DFT results

formula  symmetry  case  functional  calculated bandgap [eV]
Bi3SbSeTe5(010) surface  No. 8  thickness t = 8.6 Å  DFT-PBE  0.89
ClO3Rb  No. 160  -  PBE0@PBE  7.76
Cr2In  I4/mmm  (110) surface, 6.4 Å film  r²SCAN+rVV10  0.00
AlGaNSb  No. 17  -  optB86b-vdW  0.00